Simulation summary

Q: What does r2SCAN meta-GGA give for ZnAu2O4 (I41/amd)?
A: The averaged Zn self-IFC is 159 N/m, the averaged Au self-IFC is 485 N/m and the averaged O self-IFC is 242 N/m.

Task: estimate the r2SCAN meta-GGA result for half-Heusler DyPtSb.
Answer: averaged Dy self-IFC 160 N/m, averaged Pt self-IFC 109 N/m and averaged Sb self-IFC 134 N/m

Task: estimate the r2SCAN meta-GGA result for La6O8Se (R-3).
Answer: averaged La self-IFC 192 N/m, averaged O self-IFC 109 N/m and averaged Se self-IFC 142 N/m

Task: estimate the r2SCAN meta-GGA result for trigonal LaMgAuP₂ (P3m1, trigonal).
Answer: averaged La self-IFC 120 N/m, averaged Mg self-IFC 84 N/m, averaged Au self-IFC 42 N/m and averaged P self-IFC 118 N/m

Task: estimate the r2SCAN meta-GGA result for rhombohedral Ba₂Zr₇O₁₆ (R-3, rhombohedral).
Answer: averaged Ba self-IFC 147 N/m, averaged Zr self-IFC 327 N/m and averaged O self-IFC 190 N/m

Q: What does r2SCAN meta-GGA give for delafossite LuAgO₂ (R-3m, rhombohedral)?
A: The averaged Ag self-IFC is 128 N/m, the averaged Lu self-IFC is 232 N/m and the averaged O self-IFC is 185 N/m.

Task: estimate the r2SCAN meta-GGA result for D03 Ta₃W.
Answer: averaged Ta self-IFC 202 N/m and averaged W self-IFC 194 N/m

Q: What does r2SCAN+rVV10 give for monoclinic NH₄CN₇ (P2₁, monoclinic)?
A: The averaged C self-IFC is 823 N/m, the averaged H self-IFC is 248 N/m and the averaged N self-IFC is 701 N/m.

Task: estimate the r2SCAN meta-GGA result for orthorhombic Zn₂(TeO₃)F₂ (Pnma, orthorhombic).
Answer: averaged Zn self-IFC 142 N/m, averaged Te self-IFC 494 N/m, averaged O self-IFC 225 N/m and averaged F self-IFC 82 N/m

Q: What does r2SCAN+rVV10 give for Se2F (P1)?
A: The averaged Se self-IFC is 158 N/m and the averaged F self-IFC is 84 N/m.

Q: What does r2SCAN+U give for rhombohedral NiSn(BO₃)₂ (R-3, rhombohedral)?
A: The averaged Ni self-IFC is 183 N/m, the averaged Sn self-IFC is 421 N/m, the averaged B self-IFC is 625 N/m and the averaged O self-IFC is 355 N/m.

Task: estimate the r2SCAN meta-GGA result for B11 TiAg (P4/nmm).
Answer: averaged Ti self-IFC 151 N/m and averaged Ag self-IFC 81 N/m

Task: estimate the r2SCAN meta-GGA result for rhombohedral NiGaV₃Se₈ (R3m, rhombohedral).
Answer: averaged Ni self-IFC 104 N/m, averaged Ga self-IFC 145 N/m, averaged V self-IFC 152 N/m and averaged Se self-IFC 125 N/m

Q: What does r2SCAN+rVV10 give for orthorhombic Sr₂MgSbAs (Cmc2₁, orthorhombic)?
A: The averaged Sr self-IFC is 69 N/m, the averaged Mg self-IFC is 75 N/m, the averaged Sb self-IFC is 87 N/m and the averaged As self-IFC is 88 N/m.

Q: What does r2SCAN+rVV10 give for cubic cesium sodium indium chloride (Fm-3m, cubic)?
A: The averaged Cs self-IFC is 23 N/m, the averaged Na self-IFC is 42 N/m, the averaged In self-IFC is 172 N/m and the averaged Cl self-IFC is 57 N/m.

Q: What does r2SCAN meta-GGA give for orthorhombic CaAlO(BO₃) (Ccc2, orthorhombic)?
A: The averaged Ca self-IFC is 133 N/m, the averaged Al self-IFC is 477 N/m, the averaged B self-IFC is 641 N/m and the averaged O self-IFC is 337 N/m.

Q: What does r2SCAN+rVV10 give for orthorhombic Ca₃BiP (Pnma, orthorhombic)?
A: The averaged Ca self-IFC is 70 N/m, the averaged Bi self-IFC is 59 N/m and the averaged P self-IFC is 119 N/m.

Task: estimate the r2SCAN+U result for triclinic CrNbF₆ (P-1, triclinic).
Answer: averaged Cr self-IFC 228 N/m, averaged Nb self-IFC 518 N/m and averaged F self-IFC 126 N/m

Q: What does r2SCAN meta-GGA give for monoclinic Ag₂HgSiSeS₃ (Cm, monoclinic)?
A: The averaged Ag self-IFC is 47 N/m, the averaged Hg self-IFC is 59 N/m, the averaged Si self-IFC is 260 N/m, the averaged Se self-IFC is 128 N/m and the averaged S self-IFC is 143 N/m.

Task: estimate the r2SCAN meta-GGA result for triclinic MnGa₂SeS₃ (P1, triclinic).
Answer: averaged Mn self-IFC 108 N/m, averaged Ga self-IFC 175 N/m, averaged Se self-IFC 136 N/m and averaged S self-IFC 143 N/m

Q: What does r2SCAN meta-GGA give for double perovskite Sr₂GdNbO₆?
A: The averaged Sr self-IFC is 107 N/m, the averaged Gd self-IFC is 241 N/m, the averaged Nb self-IFC is 421 N/m and the averaged O self-IFC is 161 N/m.

Task: estimate the r2SCAN meta-GGA result for monoclinic AgAuP₃ (C2/m, monoclinic).
Answer: averaged Ag self-IFC 81 N/m, averaged Au self-IFC 111 N/m and averaged P self-IFC 212 N/m

Q: What does r2SCAN+rVV10 give for orthorhombic La₂Te₂S (Cmc2₁, orthorhombic)?
A: The averaged La self-IFC is 101 N/m, the averaged Te self-IFC is 71 N/m and the averaged S self-IFC is 104 N/m.

Q: What does r2SCAN meta-GGA give for tetragonal LiBaAgGeS₄ (I-4, tetragonal)?
A: The averaged Li self-IFC is 36 N/m, the averaged Ag self-IFC is 37 N/m, the averaged Ba self-IFC is 68 N/m, the averaged Ge self-IFC is 267 N/m and the averaged S self-IFC is 120 N/m.

Q: What does r2SCAN meta-GGA give for monoclinic Ca₂AlSbO₆ (P2₁/c, monoclinic)?
A: The averaged Ca self-IFC is 134 N/m, the averaged Al self-IFC is 262 N/m, the averaged Sb self-IFC is 641 N/m and the averaged O self-IFC is 221 N/m.

Task: estimate the r2SCAN meta-GGA result for orthorhombic Nb₅B₆ (Cmmm, orthorhombic).
Answer: averaged Nb self-IFC 318 N/m and averaged B self-IFC 215 N/m

Task: estimate the r2SCAN+rVV10 result for Sr2ZnP2 (Cmc21).
Answer: averaged Sr self-IFC 89 N/m, averaged Zn self-IFC 73 N/m and averaged P self-IFC 105 N/m

Q: What does r2SCAN meta-GGA give for monoclinic CsLiSO₃·2H₂O (Cm, monoclinic)?
A: The averaged Cs self-IFC is 32 N/m, the averaged Li self-IFC is 79 N/m, the averaged H self-IFC is 257 N/m, the averaged S self-IFC is 738 N/m and the averaged O self-IFC is 378 N/m.

Q: What does r2SCAN meta-GGA give for skutterudite iridium triphosphide?
A: The averaged Ir self-IFC is 377 N/m and the averaged P self-IFC is 264 N/m.

Task: estimate the r2SCAN meta-GGA result for tetragonal Fe₂MnAl (I4mm, tetragonal).
Answer: averaged Fe self-IFC 119 N/m, averaged Mn self-IFC 148 N/m and averaged Al self-IFC 147 N/m

Task: estimate the r2SCAN+U result for ScV(PO4)2 (C2/m).
Answer: averaged Sc self-IFC 229 N/m, averaged V self-IFC 320 N/m, averaged P self-IFC 988 N/m and averaged O self-IFC 348 N/m

Task: estimate the r2SCAN+rVV10 result for monoclinic Rb₂TlBi (P2₁/m, monoclinic).
Answer: averaged Rb self-IFC 21 N/m, averaged Tl self-IFC 45 N/m and averaged Bi self-IFC 52 N/m